Computed values

When Y2Ru2Sn (C2/c) is calculated with DFT-r2SCAN, the elastic stiffness C46 is 6.9 GPa.

We ran DFT-r2SCAN on CsC₂N₇O₆ (P-1, triclinic) and found that its elastic stiffness C44 is 3.6 GPa, its elastic stiffness C55 is 3.3 GPa, its elastic stiffness C66 is 5.7 GPa, its elastic stiffness C14 is 0.2 GPa, its elastic stiffness C15 is 0.5 GPa and its elastic stiffness C16 is -0.3 GPa.

When Pd5ZnAl6 (P2/m) is calculated with DFT-r2SCAN, the elastic stiffness C11 is 256 GPa, the elastic stiffness C12 is 146 GPa, the elastic stiffness C13 is 71.9 GPa, the elastic stiffness C22 is 184 GPa, the elastic stiffness C23 is 145 GPa and the elastic stiffness C33 is 251 GPa.

When IrTaTi₄ (C2/m, monoclinic) is calculated with DFT-r2SCAN, the elastic stiffness C46 is 0.6 GPa.

We ran r²SCAN+rVV10 on InLaGeSe₄ (P2₁, monoclinic) and found that its elastic stiffness C46 is 0.2 GPa.

We ran DFT-r2SCAN on GaY₃S₆ (Cmc2₁, orthorhombic) and found that its elastic stiffness C11 is 140 GPa, its elastic stiffness C12 is 37.4 GPa, its elastic stiffness C13 is 43.6 GPa, its elastic stiffness C22 is 115 GPa, its elastic stiffness C23 is 35.4 GPa and its elastic stiffness C33 is 141 GPa.

When C₄H₅LiO₂ (C2/c, monoclinic) is calculated with r²SCAN+rVV10, the elastic stiffness C46 is 2.2 GPa.

We ran DFT-r2SCAN on Ti3Fe2Ru (P4/mmm) and found that its elastic stiffness C11 is 314 GPa, its elastic stiffness C12 is 77.5 GPa, its elastic stiffness C13 is 72.6 GPa, its elastic stiffness C33 is 380 GPa, its elastic stiffness C44 is 80.3 GPa and its elastic stiffness C66 is 87.3 GPa.

When Cu₂Y₂GeSi (P-6m2, hexagonal) is calculated with DFT-r2SCAN, the elastic stiffness C11 is 215 GPa, the elastic stiffness C12 is 57.6 GPa, the elastic stiffness C13 is 65.7 GPa, the elastic stiffness C33 is 115 GPa and the elastic stiffness C44 is 60.3 GPa.

We ran DFT-r2SCAN on V₂Bi₄O₁₁ (P1, triclinic) and found that its elastic stiffness C45 is -2.4 GPa, its elastic stiffness C46 is -7.0 GPa and its elastic stiffness C56 is 1.5 GPa.

We ran DFT-r2SCAN on Au₃CuLa₃ (Imm2, orthorhombic) and found that its elastic stiffness C44 is 11.4 GPa, its elastic stiffness C55 is 6.8 GPa and its elastic stiffness C66 is 23.4 GPa.

We ran DFT-r2SCAN on MgMo3S4 (P-1) and found that its elastic stiffness C24 is 11.3 GPa, its elastic stiffness C25 is 0.3 GPa, its elastic stiffness C26 is -9.9 GPa, its elastic stiffness C34 is -15.0 GPa, its elastic stiffness C35 is 15.5 GPa and its elastic stiffness C36 is -0.3 GPa.

When ScTaS4 (P2/m) is calculated with r²SCAN+rVV10, the elastic stiffness C44 is 12.1 GPa, the elastic stiffness C55 is 12.5 GPa, the elastic stiffness C66 is 59.4 GPa, the elastic stiffness C15 is 2.8 GPa, the elastic stiffness C25 is -3.2 GPa and the elastic stiffness C35 is -0.3 GPa.

When WTi₃ (P2₁/m, monoclinic) is calculated with DFT-r2SCAN, the elastic stiffness C11 is 178 GPa, the elastic stiffness C12 is 114 GPa, the elastic stiffness C13 is 103 GPa, the elastic stiffness C22 is 221 GPa, the elastic stiffness C23 is 103 GPa and the elastic stiffness C33 is 202 GPa.

We ran DFT-r2SCAN on MgNb2Co2 (P4/mbm) and found that its elastic stiffness C11 is 219 GPa, its elastic stiffness C12 is 124 GPa, its elastic stiffness C13 is 91.9 GPa, its elastic stiffness C33 is 269 GPa, its elastic stiffness C44 is 66.9 GPa and its elastic stiffness C66 is 91.1 GPa.

When FeCr₂Ti₃P₆O₂₄ (P1, triclinic) is calculated with r²SCAN+U, the elastic stiffness C24 is -8.3 GPa, the elastic stiffness C25 is 2.7 GPa, the elastic stiffness C26 is 15.0 GPa, the elastic stiffness C34 is -6.5 GPa, the elastic stiffness C35 is 17.7 GPa and the elastic stiffness C36 is 1.7 GPa.